Rb₂CsAt₃ [P3̄m1, No. 164], biaxially strained by +1% in the (0001) plane by MS0 → E_strain 0.351 meV atom⁻¹, average in-plane stress (tensile positive) 0.102 GPa
Sn₂Ni₂ScLa [P3̄m1, No. 164], +1.5% [112̄0]/[0001] shear strain by MACE-MPA-0 (machine-learned potential) → E_strain 0.586 meV atom⁻¹, σ_shear 0.590 GPa
Ga₂Rb₂SiGe [P6̄m2, No. 187], biaxially strained by +1% in the (0001) plane by DFT-PBEsol → E_strain 2.220 meV atom⁻¹, average in-plane stress (tensile positive) 1.201 GPa
ZnRu₃ [P6̄m2, No. 187], biaxially strained by +1% in the (101̄0) plane by PET-OMat-S (machine-learned potential) → E_strain 3.488 meV atom⁻¹, average in-plane stress (tensile positive) 3.951 GPa